Calculated properties

| formula | symmetry | case | method | result |
|---|---|---|---|---|
| tetragonal Ba₂Li | I4/mcm | - | GGA-PBEsol | B_0 10 GPa |
| rhombohedral Ga₂Al₃P₂Sb₃ | R3m | at 1.5 gigapascals | PET-OMAD-S (machine-learned potential) | softest optical mode frequency at q = 0 (negative if unstable) 34.01 1/cm |